{"formula": "Bi6AuO12", "sg": "#148", "xc": "r²SCAN", "magnetisation [T]": 0.040, "spin polarisation at Fermi level [%]": -56}
{"formula": "Y5IrCu4", "sg": "#123", "xc": "r²SCAN", "absorption of a small sphere in water (400 to 700 nm) [μm²/μm³]": 27, "absorption of a small sphere in water (700 to 1350 nm) [μm²/μm³]": 7.4}